{"compound": "c-CeO2(111) (fluorite, Fm-3m, free-standing slab, 6 cation layers)", "system": "1×2 cell, bare, doped with 1 Zr for Ce per 102 Å² cell, dopants in the outermost cation layer", "method": "one-shot HSE06 on r2SCAN+rVV10 orbitals and geometries", "remark": "not checked against measurements", "solution energy (taking up monoclinic ZrO2 and giving off fluorite CeO2) [eV per Zr]": 0.846}